DFT results

r²SCAN predicts that MoSi2 on InAlP2(110) has an interface energy per unit area of 1.87 J/m^2. r²SCAN+rVV10 predicts that Ti₅Si₄(100) on Y₂SiO₅(101̄) (remark: this method failed a lab check: work of separation) has a work of separation (WoS) of 1.89 J/m^2. r²SCAN+rVV10 predicts that ThSe(100) on HfS₂(0001) has a minimum atom–atom distance between film and substrate of 2.70 Å and an interface dipole barrier of -2.36 eV. r²SCAN+rVV10 predicts that TbZn(110) on V₈N(100) has a work of separation (WoS) of 3.56 J/m^2, a minimum atom–atom distance between film and substrate of 2.61 Å and a contact potential difference Φ(TbZn) − Φ(V₈N) of -1.22 eV. r²SCAN+rVV10 predicts that Y₃TaO₇(110) on cubic ZrO₂(111) has a work of separation (WoS) of 2.88 J/m^2, a minimum atom–atom distance between film and substrate of 2.06 Å and an interface dipole barrier of -0.291 eV. r²SCAN+rVV10 with HSE06 band edges predicts that Fm-3m TiN(100) on Pm-3m Ca3BiN(100) (remark: this method failed a lab check: a barrier's change between two metals on one substrate) has an n-type SBH of 0.307 eV. r²SCAN+rVV10 gives Cu₃Ge(001) on MgO(100) a minimum atom–atom distance between film and substrate of 2.22 Å and an interface dipole barrier of 1.32 eV. r²SCAN predicts that L12 Al₃Mg has an energy liberated by reaction with solid Al of 0.00 eV per Al atom and a mass of Al taken up in step 1 relative to initial sample mass of 0.0 %. r²SCAN+rVV10 predicts that P4/mmm MnGa(001) on P63/mmc GaSe(0001) (remark: this method failed a lab check: work of separation) has a work of separation (WoS) of 0.753 J/m^2. HSE06+SOC predicts that the interface of ZnSe with Si₀.₁₂₅Ge₀.₈₇₅ grown on GaAs(110) has a valence band lineup (ZnSe measured from Si₀.₁₂₅Ge₀.₈₇₅) of -1.49 eV, a calculated bandgap of ZnSe of 2.32 eV and a calculated bandgap of Si₀.₁₂₅Ge₀.₈₇₅ of 0.764 eV. r²SCAN predicts that the Pt(Br) alloy at 650 K has a grain boundary segregation energy for the lowest-energy site of -1.49 eV and an excess volume per solute atom of 5.98 Å3. r²SCAN predicts that TaZr₃C₄ (space group Pm3̄m) has an elastic shear modulus of 197 GPa and an E-modulus of 470 GPa.